Within r²SCAN, Sr₃MgGa₂ (space group No. 123) is found to have a field gradient Vzz (Mg) of 0.09 ×10²¹ V/m², a field gradient's asymmetry (Mg) of 0.00, a quadrupole coupling size (Mg) of 0.423 MHz, a highest NQR line (Mg) of 0.127 MHz, a field gradient Vzz (Ga) of -0.73 ×10²¹ V/m² and a field gradient's asymmetry (Ga) of 0.00.